Computed values

Compound	Symmetry	Functional	Lowest direct band-to-band transition energy minus band gap in DD-r2SCANH [eV]
K₃NaMo₂O₈	C2/c, no. 15	DD-r2SCANH with spin-orbit coupling	0.02
Cu₃MgScSe₄	P4̄3m, no. 215	DD-r2SCANH with spin-orbit coupling	0.00
AlVO₄	P1̄, no. 2	DD-r2SCANH	0.04
2H-CuInO₂	P6₃/mmc, no. 194	DD-r2SCANH with spin-orbit coupling	0.94
Rb₃WO₄F	I4/mcm, no. 140	DD-r2SCANH with spin-orbit coupling	0.05
reedmergnerite (NaSi₃BO₈)	-	DD-r2SCANH	0.12
Tl₂CdCl₄	C2/c, no. 15	DD-r2SCANH with spin-orbit coupling	0.00
TeOBr₂	P2₁/m, no. 11	DD-r2SCANH with spin-orbit coupling	0.15
RbVO2(IO3)2	P-1	DD-r2SCANH with spin-orbit coupling	0.04
K₂ZnSiO₄	I4̄, no. 82	DD-r2SCANH with spin-orbit coupling	0.26
cubic Na₂MoO₄	-	DD-r2SCANH with spin-orbit coupling	0.02
spinel ZnGa₂O₄	-	DD-r2SCANH with spin-orbit coupling	0.19
Si₅O(AsO₄)₆	R3̄, no. 148	DD-r2SCANH with spin-orbit coupling	0.00
LiSi₂N₃	Cmc2₁, no. 36	DD-r2SCANH	0.50
tetragonal LiInO₂	-	DD-r2SCANH with spin-orbit coupling	0.72
calcite-type ScBO₃	-	DD-r2SCANH	0.00